Calculated properties

Crystal & Symmetry & System & Method & Result \\
\hline
GaCdZr$_4$ & I422 & -1% uniaxial deformation along [110] & DFT (r2SCAN) & density of states within about 0.2 eV of the Fermi level 1.104 states/eV per atom; energy relative to the unstrained cell 0.697 meV/atom; uniaxial stress, positive in tension -0.745 GPa \\
Al$_5$Ni & P$\bar{3}$m1 & - & hybrid DFT (HSE06) & density of states within about 0.2 eV of the Fermi level 0.306 states/eV per atom \\
In$_5$P$_2$AsN$_2$ & R3m & - & DFT (PBEsol) & density of states within about 0.2 eV of the Fermi level 0.082 states/eV per atom \\
HfTeSe & C2/m & under 4 GPa pressure & HSE06+D3(BJ) & density of states within about 0.2 eV of the Fermi level 0.095 states/eV per atom \\
CoSi & Immm & +3.38% shear strain between [010] and [001] & HISS & density of states within about 0.2 eV of the Fermi level 0.154 states/eV per atom; mean Fermi velocity 6.096 10⁵ m/s; energy relative to the unstrained cell 6.156 meV/atom; shear stress 5.346 GPa \\
CdNi$_6$Ta & P4/mmm & cell parameters taken from TaNi$_6$In & DFT (r2SCAN) & density of states within about 0.2 eV of the Fermi level 0.842 states/eV per atom \\
YZr2N3 & I4/mmm & +1% biaxial strain in the (001) plane & AM05 & density of states within about 0.2 eV of the Fermi level 0.273 states/eV per atom; energy relative to the unstrained cell 3.778 meV/atom; mean in-plane stress, positive in tension 5.125 GPa \\
InCu$_5$ & P$\bar{6}$2m & - & DFT (r2SCAN) & density of states within about 0.2 eV of the Fermi level 0.289 states/eV per atom; Drude plasma energy (mean over directions) 8.112 eV; Drude plasma energy (in the basal plane) 7.687 eV; Drude plasma energy (along c) 8.902 eV; resistivity times mean free path, ρλ (mean over directions) 8.543 10⁻¹⁶ Ω m²; resistivity times mean free path, ρλ (in the basal plane) 9.318 10⁻¹⁶ Ω m² \\
GaZnCa$_2$ & Fm$\bar{3}$m & - & DFT (PBEsol) & density of states within about 0.2 eV of the Fermi level 0.560 states/eV per atom; mean Fermi velocity 6.733 10⁵ m/s; Drude plasma energy (mean over directions) 5.383 eV; resistivity times mean free path, ρλ (mean over directions) 12.70 10⁻¹⁶ Ω m² \\
MoIrAl & Imma & - & hybrid DFT (HSE06) & density of states within about 0.2 eV of the Fermi level 0.555 states/eV per atom \\
Li$_4$Pt$_2$Ba & I4/mmm & cell parameters taken from BaPt$_2$Au$_4$ & DFT (r2SCAN) & density of states within about 0.2 eV of the Fermi level 0.534 states/eV per atom \\
YPdZnGe2 & I-4m2 & - & vdW-DF3-opt2 & density of states within about 0.2 eV of the Fermi level 0.212 states/eV per atom \\